Crystal; Case; Functional; Remark; Segregation energy from substitutional solution in bulk silicon (negative when the solute is bound) [eV]
B substituted for Si in the Σ5 (CSL) (310)[001] symmetric tilt grain boundary of Si (diamond structure); Si site at 3.6 Å from the boundary plane, net charge -1, 1 solute/0.94 nm²; r2SCAN; "not checked against measurements; no finite-size charge correction"; 0.02